First-principles data

Calculations on TeSe2 (space group C2) with GGA-PBE (remark: doubtful: the cell and its end members may not have kept one structure) yield a ΔH_mix from the P3121 end members Te and Se of -12.46 meV/atom.